The 189Os Mössbauer effect in AcOs₂Si₂ (I4/mmm) was studied in r2SCAN meta-GGA, where its nuclear quadrupole coupling constant of osmium equals 14.56 mm/s, its principal EFG component Vzz at the Os site equals 20.4 ×10²¹ V/m² and its η of the EFG at Os equals 0.00. VTe₂ (C2/m) was studied in r2SCAN meta-GGA, where its Curie temperature (Tc) equals 287 K. Within r2SCAN with HSE06 band edges, a La_Ba center in BaAg₂PdF₆ (C2/m) (in the growth environment that most promotes this defect) (remark: further charges may be stable) is found to have a formation energy for EF in the middle of the band gap of 1.46 eV. FeNi₃Pt₄ (I4/mmm) was studied in r2SCAN + spin-orbit coupling, where its Fe orbital moment for magnetization along the c axis equals 0.077 μB, its Pt orbital moment for magnetization along the c axis equals 0.085 μB, its orbital magnetic moment of iron with spins along [110] equals 0.076 μB and its orbital magnetic moment of platinum with spins along [110] equals 0.104 μB. Ti2VFe (P4/mmm) was studied in r2SCAN + spin-orbit coupling, where its Fe orbital moment for magnetization along the c axis equals 0.006 μB. Within r2SCAN+rVV10, I-42d SiO2(110) on Pnma PbCl2(001) is found to have an interface separation energy of 0.32 J m⁻². Within r2SCAN+rVV10 with HSE06 band edges, Cmcm ZrSi2(021) on R-3m TlBiS2(0001) (remark: this method failed a lab check: a barrier's change between two metals on one substrate) is found to have a Schottky barrier Φn of -0.10 eV. Na₄Pu₃TiS₈ (C2/m) was studied in r2SCAN meta-GGA, where its formation energy equals -1.82 eV atom⁻¹.